DFT results

PBEsol+DMFT predicts that V_Ti[0] in TiTaO4 (P2_1/c) (supercell of 36 atoms) (remark: doubtful: differences from other cells or methods may come from unequal k-meshes, smearings or other settings) has a maximum long-time d-shell magnetic moment in the paramagnetic phase of 0.892 Bohr magnetons and a largest instantaneous d-shell magnetic moment of 1.379 Bohr magnetons. PBEsol+DMFT gives a (110)-oriented surface of inverse Heusler Mn2FeAl (F-43m) (4.0 Å thick film) a maximum long-time d-shell magnetic moment in the paramagnetic phase of 2.825 Bohr magnetons and a largest instantaneous d-shell magnetic moment of 3.178 Bohr magnetons. PBEsol+DMFT gives V_O[0] (next to 2 Ni and 2 Ti) in NiTi2O5 (Cmcm) (supercell of 48 atoms) a maximum long-time d-shell magnetic moment in the paramagnetic phase of 1.866 Bohr magnetons and a largest instantaneous d-shell magnetic moment of 1.917 Bohr magnetons. PBEsol+DMFT predicts that v_Te[0] (site 7 of 8) in V2WMoTe8 (P3m1) (supercell of 48 atoms) has a maximum long-time d-shell magnetic moment in the paramagnetic phase of 1.096 Bohr magnetons and a largest instantaneous d-shell magnetic moment of 2.262 Bohr magnetons. PBEsol+DMFT gives Co3In (Pm-3m) a maximum long-time d-shell magnetic moment in the paramagnetic phase of 1.023 Bohr magnetons, a largest instantaneous d-shell magnetic moment of 1.629 Bohr magnetons and an effective mass enhancement of 3.402. PBEsol+DMFT predicts that Co2ZrSi2 (I4/mmm) has a maximum long-time d-shell magnetic moment in the paramagnetic phase of 0.125 Bohr magnetons, a largest instantaneous d-shell magnetic moment of 1.354 Bohr magnetons and an effective mass enhancement of 1.229. PBEsol+DMFT gives Be_Pt in fct CoPt (1/16 substitution) a maximum long-time d-shell magnetic moment in the paramagnetic phase of 1.398 Bohr magnetons and a largest instantaneous d-shell magnetic moment of 1.845 Bohr magnetons. PBEsol+DMFT predicts that Mn2CuAs2O8 (P-1) has a maximum long-time d-shell magnetic moment in the paramagnetic phase of 4.849 Bohr magnetons and a largest instantaneous d-shell magnetic moment of 4.864 Bohr magnetons. PBEsol+DMFT gives TiMn2Al (Fm-3m) a maximum long-time d-shell magnetic moment in the paramagnetic phase of 1.607 Bohr magnetons, a largest instantaneous d-shell magnetic moment of 2.469 Bohr magnetons and an effective mass enhancement of 3.197. PBEsol+DMFT gives Y3Mn3S8 (R-3m) (remark: not the ground state) a maximum long-time d-shell magnetic moment in the paramagnetic phase of 4.456 Bohr magnetons and a largest instantaneous d-shell magnetic moment of 4.508 Bohr magnetons. PBEsol+DMFT predicts that Sc3RuGa2Al3 (P-62m) has a maximum long-time d-shell magnetic moment in the paramagnetic phase of 0.051 Bohr magnetons, a largest instantaneous d-shell magnetic moment of 1.421 Bohr magnetons and an effective mass enhancement of 1.029. PBEsol+DMFT predicts that CoPtNi5 (R3m) has a maximum long-time d-shell magnetic moment in the paramagnetic phase of 1.222 Bohr magnetons, a largest instantaneous d-shell magnetic moment of 1.762 Bohr magnetons and an effective mass enhancement of 2.500. PBEsol+DMFT predicts that VW2CN2 (P-6m2) has a maximum long-time d-shell magnetic moment in the paramagnetic phase of 0.142 Bohr magnetons, a largest instantaneous d-shell magnetic moment of 1.708 Bohr magnetons and an effective mass enhancement of 1.149. PBEsol+DMFT gives V_O[0] (site 4 of 5) in ZnFePO5 (P-1) (supercell of 32 atoms) a maximum long-time d-shell magnetic moment in the paramagnetic phase of 4.722 Bohr magnetons and a largest instantaneous d-shell magnetic moment of 4.748 Bohr magnetons.